1. Al3ScN4 (Amm2): HISS (remark: doubtful: the cell and its end members may not have kept one structure) AlN–ScN mixing energy (P42/mnm endmembers as reference) 78.10 meV/atom